{"compound": "TbGa", "space_group": "Cmcm, no. 63", "method": "DFT-r2SCAN", "remark": "4f moments left out", "largest site-resolved magnetic moment [Bohr magnetons]": 0.09, "spontaneous magnetization [T]": 0.06, "unsigned degree of spin polarisation at E_F [%]": 38, "energy gain of the FM state over the most stable alternative spin configuration [meV per magnetic atom]": 9, "experiment": "saturation moment per atom 4.5 μB (CrB type)"}
{"compound": "Pd3Ag", "space_group": "Cmmm", "method": "DFT-r2SCAN", "remark": "the magnetic order is undecided", "largest site-resolved magnetic moment [Bohr magnetons]": 0.21, "spontaneous magnetization [T]": 0.09, "unsigned degree of spin polarisation at E_F [%]": 18, "energy gain of the FM state over the most stable alternative spin configuration [meV per magnetic atom]": 1}
{"compound": "La5ZnPb3", "space_group": "P63/mcm", "method": "DFT-r2SCAN", "largest site-resolved magnetic moment [Bohr magnetons]": 0.40, "spontaneous magnetization [T]": 0.10, "unsigned degree of spin polarisation at E_F [%]": 66, "energy gain of the FM state over the most stable alternative spin configuration [meV per magnetic atom]": 23}
{"compound": "GeMoO4", "space_group": "Cmmm", "method": "DFT-HSE06", "largest site-resolved magnetic moment [Bohr magnetons]": 0.66, "spontaneous magnetization [T]": 0.00}
{"compound": "tavorite LiCr(PO₄)F", "method": "r²SCAN+rVV10", "remark": "the magnetic order is undecided", "largest site-resolved magnetic moment [Bohr magnetons]": 2.41, "spontaneous magnetization [T]": 0.42, "energy gain of the FM state over the most stable alternative spin configuration [meV per magnetic atom]": 0.0}
{"compound": "Mg₂CoTa₂O₈", "space_group": "C2/c, no. 15", "method": "r²SCAN+U", "remark": "the magnetic order is undecided", "largest site-resolved magnetic moment [Bohr magnetons]": 2.62, "spontaneous magnetization [T]": 0.24, "energy gain of the FM state over the most stable alternative spin configuration [meV per magnetic atom]": 0.0}
{"compound": "Cr5Se6S2", "space_group": "C2/m", "method": "DFT-r2SCAN", "largest site-resolved magnetic moment [Bohr magnetons]": 2.97, "spontaneous magnetization [T]": 0.63, "unsigned degree of spin polarisation at E_F [%]": 90, "energy gain of the FM state over the most stable alternative spin configuration [meV per magnetic atom]": 17}
{"compound": "K2NiF4-type Sr₂CrO₄", "method": "DFT-r2SCAN", "largest site-resolved magnetic moment [Bohr magnetons]": 1.59, "spontaneous magnetization [T]": 0.00, "unsigned degree of spin polarisation at E_F [%]": 0.00, "energy gain of the FM state over the most stable alternative spin configuration [meV per magnetic atom]": -15}
{"compound": "Cu₁₁Nb₆O₂₆", "space_group": "P1̄, no. 2", "method": "r²SCAN+U", "largest site-resolved magnetic moment [Bohr magnetons]": 0.72, "spontaneous magnetization [T]": 0.00, "energy gain of the FM state over the most stable alternative spin configuration [meV per magnetic atom]": -9}
{"compound": "ScCo6Ge6", "space_group": "P6/mmm", "method": "DFT-r2SCAN", "remark": "the magnetic order is undecided", "largest site-resolved magnetic moment [Bohr magnetons]": 0.40, "spontaneous magnetization [T]": 0.00, "unsigned degree of spin polarisation at E_F [%]": 0.00, "energy gain of the FM state over the most stable alternative spin configuration [meV per magnetic atom]": -1}
{"compound": "CuFeO3", "space_group": "C2/m", "method": "r²SCAN+U", "largest site-resolved magnetic moment [Bohr magnetons]": 3.84, "spontaneous magnetization [T]": 0.00, "energy gain of the FM state over the most stable alternative spin configuration [meV per magnetic atom]": -46}
{"compound": "YTi2O5", "space_group": "Pmn21", "method": "r²SCAN+U", "largest site-resolved magnetic moment [Bohr magnetons]": 0.59, "spontaneous magnetization [T]": 0.00}
{"compound": "Ba5Sb3", "space_group": "P63/mcm", "method": "DFT-r2SCAN", "remark": "the magnetic order is undecided", "largest site-resolved magnetic moment [Bohr magnetons]": 0.06, "spontaneous magnetization [T]": 0.03}
{"compound": "ZnMnIn₄S₈", "space_group": "Cm, no. 8", "method": "r²SCAN+rVV10", "largest site-resolved magnetic moment [Bohr magnetons]": 4.33, "spontaneous magnetization [T]": 0.00, "energy gain of the FM state over the most stable alternative spin configuration [meV per magnetic atom]": -9}
{"compound": "BiIrO₄", "space_group": "C2/c, no. 15", "method": "DFT-r2SCAN", "largest site-resolved magnetic moment [Bohr magnetons]": 0.53, "spontaneous magnetization [T]": 0.00, "unsigned degree of spin polarisation at E_F [%]": 0.00, "energy gain of the FM state over the most stable alternative spin configuration [meV per magnetic atom]": -10}
{"compound": "dicalcium cuprate", "space_group": "Immm, no. 71", "method": "DFT-r2SCAN", "largest site-resolved magnetic moment [Bohr magnetons]": 0.48, "spontaneous magnetization [T]": 0.00, "energy gain of the FM state over the most stable alternative spin configuration [meV per magnetic atom]": -84, "experiment": "ordered moment 0.1 μB (for Cu, approximate value)"}